Simulation summary

LaScTa2O8 in P2 was studied in SevenNet-l3i5 (machine-learned potential), where its GH equals 46.93 GPa, its E_VRH equals 126.2 GPa, its ν_VRH equals 0.345, its longitudinal wave speed cL in a polycrystal equals 5.289 km s⁻¹, its transverse sound velocity vt of the polycrystalline aggregate equals 2.573 km s⁻¹ and its Debye temperature from elastic constants equals 364.6 K.
Within PET-OMat-S (machine-learned potential), MnFePtNi in Pmm2 is found to have a GH of 63.49 GPa and an E_VRH of 164.6 GPa.